Crystal, Space group, Theory, Result
AgGa2Te4, P-42m, r2SCAN+rVV10, reflectance (λ = 450 nm) 30 %; reflectance (λ = 550 nm) 24 %; reflectance (λ = 633 nm) 22 %; reflectance (λ = 650 nm) 22 %
MnCa2N3, C2/c, DFT (r2SCAN), separation of the two highest valence bands in the VBM spin channel 0.00 eV
Sn3Ni2, P63/mmc, DFT (r2SCAN), principal component of the electric field gradient at the nickel site -1.90 ×10²¹ V/m²; electric field gradient asymmetry η at the nickel nucleus 0.00; size of the Ni NMR quadrupolar coupling CQ 7.45 MHz; maximum nickel nuclear quadrupole resonance (NQR) frequency 3.72 MHz
CoMnP, Pnma, DFT (r2SCAN), real part of the dielectric function at 633 nm 5.5; imaginary part of the relative permittivity at 633 nm 22
Ga4IrRh2, Cmmm, DFT (r2SCAN), elastic tensor component C44 33.5 GPa; elastic tensor component C55 66.8 GPa; elastic tensor component C66 83.2 GPa
CaSeO3, P21/c, DFT (r2SCAN), elastic tensor component C11 86.7 GPa; elastic tensor component C12 36.9 GPa; elastic tensor component C13 23.2 GPa; elastic tensor component C22 162 GPa; elastic tensor component C23 36.4 GPa; elastic tensor component C33 149 GPa
C16H32Co3N6O16S2, P-1, r2SCAN+rVV10, occupation n_2p per N atom 3.6; band center ε_2p − E_VBM of occupied N states -6.39 eV; occupation n_1s per H atom 0.6; band center ε_1s − E_VBM of occupied H states -6.49 eV; occupation n_3d per Co atom 7.2; band center ε_3d − E_VBM of occupied Co states -1.81 eV
Ce2NbReN6, P21/c, DFT (r2SCAN), occupation n_5d per Re atom 4.3; centre of gravity of the occupied Re 5d states with respect to the Fermi energy -5.08 eV; occupation n_2p per N atom 3.9; centre of gravity of the occupied N 2p states with respect to the Fermi energy -3.83 eV
SmZn12, I4/mmm, DFT (r2SCAN), absorptive part of the interband relative permittivity at 3 eV 20; absorptive part of the interband relative permittivity at 5 eV 4.9
RhCoTa, P63/mmc, DFT (r2SCAN), average Bader volume of Ta 12.7 Å³; average Bader volume of Co 12.3 Å³; average Bader volume of Rh 16.3 Å³
PdCoCs2O4, C2/m, r2SCAN+U+rVV10, magnetic transition temperature (MFA) 88 K; paramagnetic Curie–Weiss temperature -91 K
C8H23Cl2N3V, Cc, r2SCAN+rVV10, occupation n_2p per C atom 3.0; band center ε_2p − E_VBM of occupied C states -6.03 eV; occupation n_3p per Cl atom 5.6; band center ε_3p − E_VBM of occupied Cl states -3.19 eV
C26H18F8N4O8, P-1, r2SCAN+rVV10, electron band mass 7.20 mₑ
CuYS2, P21/c, r2SCAN shifted to the HSE06 gap, long-wavelength index of refraction 2.77; high-frequency dielectric constant 7.68; index of refraction n for 589 nm light 3.06; optical anisotropy Δn in the long-wavelength limit 0.084; birefringence (λ = 589 nm) 0.153; photon energy hν at the 1 per micron onset of direct absorption 2.31 eV
Co2LaSiP, I4mm, DFT (r2SCAN), occupation n_5d per La atom 2.4; centre of gravity of the occupied La 5d states with respect to the Fermi energy -3.06 eV; occupation n_4f per La atom 0.2; centre of gravity of the occupied La 4f states with respect to the Fermi energy -2.13 eV; occupation n_3d per Co atom 8.0; centre of gravity of the occupied Co 3d states with respect to the Fermi energy -2.04 eV
Pt2WGe3, Pmc21, DFT (r2SCAN), "bare plasma frequency ωpl 3.57 eV; rms band velocity at the Fermi level 6.34 ×10⁵ m/s; bulk resistivity × electron mean free path 25.3 ×10⁻¹⁶ Ω m²; lowest Drude plasma frequency 2.45 eV; ωp,max 4.12 eV; ρ0λ along the best axis 20.1 ×10⁻¹⁶ Ω m²"
Cr3Mo3Si2, R32, DFT (r2SCAN), CIELAB lightness L* 83; colour parameter a* 0.00; b* (CIELAB color) 2; colour coordinate C* (CIELAB) 2
PdZn2O4, P4122, r2SCAN shifted to the HSE06 gap, photon energy hν at the 1 per micron onset of direct absorption 3.01 eV; computed onset–gap separation (E_onset − E_gap) 0.12 eV; photon energy hν at the 10 per micron onset of direct absorption 3.31 eV; optical absorption coefficient for vertical transitions at a wavelength of 589 nm 0.00 per μm; theoretical maximum power conversion efficiency of a 0.5 μm thick solar cell from direct absorption 4.2 %
In8Ag3Ba3, C2/m, DFT (r2SCAN), occupation n_5p per In atom 2.3; centre of gravity of the occupied In 5p states with respect to the Fermi energy -2.44 eV
Bi2Pd5Ca, Immm, DFT (r2SCAN), reflectance (λ = 450 nm) 51 %; reflectance (λ = 550 nm) 54 %; reflectance (λ = 633 nm) 58 %; reflectance (λ = 650 nm) 59 %
FeCr4Ta5, P4/mmm, DFT (r2SCAN), modulus of rigidity 90.5 GPa; E-modulus 237 GPa; Poisson's ratio 0.31; theoretical density 13.2 g/cm3; K 210 GPa; A^U 0.28
CuZnS2O8, P21/c, r2SCAN+U, ΔHf -1.50 eV per atom
AgGe3Te4, Imm2, r2SCAN+rVV10, DOS at EF with SOC 0.39 per eV per atom
AgMg2Gd, Fm-3m, DFT (r2SCAN), modulus of rigidity 21.2 GPa; E-modulus 55.8 GPa; Poisson's ratio 0.31; theoretical density 5.92 g/cm3; K 50.1 GPa; A^U 0.43
AlV2Nb, P4/mmm, DFT (r2SCAN), avg. Im ε_inter for λ from 800 to 2500 nm 29
Ta12Cr, R-3m, DFT (r2SCAN), absorptive part of the interband relative permittivity at 3 eV 18; absorptive part of the interband relative permittivity at 5 eV 11
In2Pd4MgY, R-3m, DFT (r2SCAN), ΔHf -0.77 eV per atom
Fe2NbHf, Fm-3m, DFT (r2SCAN), absorptive part of the interband relative permittivity at 3 eV 20; absorptive part of the interband relative permittivity at 5 eV 12
KBeCrTe3, Cmcm, r2SCAN+rVV10, occupation n_5p per Te atom 4.5; centre of gravity of the occupied Te 5p states with respect to the Fermi energy -2.57 eV
CuIrCaGe2, I-4m2, DFT (r2SCAN), DOS at the Fermi level 0.41 per eV per atom
Cu3PbRb4F12, Im-3m, r2SCAN+U, ⟨q_Bader⟩(Rb) 0.90 e; ⟨q_Bader⟩(Pb) 1.62 e; ⟨q_Bader⟩(Cu) 1.44 e; ⟨q_Bader⟩(F) -0.80 e
UCu2Li2S4, C2/m, r2SCAN shifted to the HSE06 gap, long-wavelength index of refraction 2.58; high-frequency dielectric constant 6.67; index of refraction n for 589 nm light 2.95; optical anisotropy Δn in the long-wavelength limit 0.402; birefringence (λ = 589 nm) 0.957; photon energy hν at the 1 per micron onset of direct absorption 1.83 eV